Simulation summary

With r²SCAN, we obtain for IrRuV2 (No. 71) a field gradient Vzz (Ir) of 3.76 ×10²¹ V/m², a field gradient's asymmetry (Ir) of 0.35, a quadrupole coupling size (Ir) of 74.3 MHz and a highest NQR line (Ir) of 37.9 MHz.

Calculations on BBa2Ga2Ir2 (No. 12) with r²SCAN yield a field gradient Vzz (Ir) of 10.7 ×10²¹ V/m² and a field gradient's asymmetry (Ir) of 0.44.

With r²SCAN, we obtain for the 193Ir Mössbauer spectrum of LaRhIr2B2 (Cmmm) a quadrupole splitting (Ir) of -2.20 mm/s, a field gradient Vzz (Ir) of -12.7 ×10²¹ V/m² and a field gradient's asymmetry (Ir) of 0.88.

With r²SCAN, we obtain for the 197Au Mössbauer parameters of AuGa3Ru2 (No. 123) a quadrupole splitting (Au) of -2.21 mm/s, a field gradient Vzz (Au) of -20.8 ×10²¹ V/m² and a field gradient's asymmetry (Au) of 0.00.

With r²SCAN with spin–orbit coupling, we obtain for free carriers (electrons) in As3O9Y (No. 9) a Seebeck coefficient at 600 K (doping 1e+21 per cm³) of -34 μV/K.

Calculations on Fe2La3N3Si2 (No. 139) with r²SCAN with spin–orbit coupling yield an orbital moments (spins along c, Fe) of 0.061 μB, an orbital moments (spins along c, Si) of -0.002 μB, an orbital moments (spins along a, Fe) of 0.047 μB and an orbital moments (spins along a, Si) of -0.001 μB.

Calculations on a cubic gallium nitride (111)A/silicon carbide (111)B [F-43m] junction, coincidence cell 3 with r²SCAN+rVV10 yield an interface dipole of -0.10 eV.

Calculations on the 197Au Mössbauer spectrum of Au2InBi2 (P63/mmc) with r²SCAN+rVV10 yield a quadrupole splitting (Au) of -0.83 mm/s, a field gradient Vzz (Au) of -7.80 ×10²¹ V/m² and a field gradient's asymmetry (Au) of 0.00.

With r²SCAN with HSE06 band edges, we obtain for a substitutional Sn impurity at the Bi site (Sn_Bi) in BiBrO2Sr (No. 63) (in the growth regime where the defect forms most readily) a formation energy with Fermi level at valence band top (charge +1) of -0.54 eV.

With r²SCAN+rVV10, we obtain for CS3Y8 (No. 166) a field gradient's asymmetry (C) of 0.00.

With r²SCAN with spin–orbit coupling, we obtain for BiLa2O5 (No. 14) (remark: The undoped crystal's own electrons and holes change the coefficient by 10 μV/K or more up to 10²⁰ per cm³ at 300 K, up to 10²⁰ at 600 K and up to 10²¹ at 900 K, and the second set's often at heavier doping and lower temperature too. Those values, of which some even have their sign reversed, hang on the gap, and on giving electrons and holes the same relaxation time. r2SCAN usually makes a gap too narrow. HSE06 gives these bands a gap of 0.11 eV) a undoped Seebeck coefficient (300 K) of -9 μV/K and a undoped Seebeck coefficient (600 K) of -5 μV/K.

With r²SCAN+rVV10, we obtain for Br4Cs8I3 (No. 12) an electron mass (along b) of 0.62 m_e, an electron mass (along a) of 0.63 m_e and an electron mass (normal to the ab plane) of 2.4 m_e.

Calculations on Ca3CoGa3Ge2 (No. 189) with r²SCAN yield a field gradient Vzz (Ca) of -1.34 ×10²¹ V/m², a field gradient's asymmetry (Ca) of 0.95, a quadrupole coupling size (Ca) of 1.32 MHz, a highest NQR line (Ca) of 0.255 MHz, a field gradient Vzz (Co) of 9.01 ×10²¹ V/m² and a field gradient's asymmetry (Co) of 0.63.

Calculations on Ni6PdPt12 (No. 148) with r²SCAN yield a field gradient's asymmetry (Ni) of 0.47.

Calculations on La3PdCu3 (Imm2) with r²SCAN yield a resistivity times mean free path along worst axis of 43.5 ×10⁻¹⁶ Ω m².

Calculations on CrNp2S6Tl2 (No. 12) with r²SCAN+rVV10 yield an other spins edge below the valence band top of 1.04 eV and an other spins edge above the conduction band bottom of 0.81 eV.